r²SCAN+rVV10 with HSE06 band edges run on tetragonal Ga2AsP(100) [zincblende (110)]/orthorhombic BaPdS2(010) interface, coincidence cell 2 finished: valence offset (film less substrate) = 0.943 eV, conduction offset (film less substrate) = 1.50 eV
HSE06 with r²SCAN's spin-orbit shift run on 1L-HfNCl/1L-PtTeSe finished: calculated lower sheet's gap = 1.13 eV, calculated upper sheet's gap = 3.37 eV